Formula; Space group; Case; Method; ²⁷Al CQ [MHz]; Spin density integrated over the atom's Voronoi cell [electrons]
wurtzite AlN; P63mc; Zr on Al's site next to a vacancy of N, charge -1, spin 1/2, about Cs symmetry, nucleus: Al with 3 N at 1.91 to 1.95 Å, 2.75 Å from the atom with the most spin; r2SCAN on HSE06 geometries; -7.83; 0.055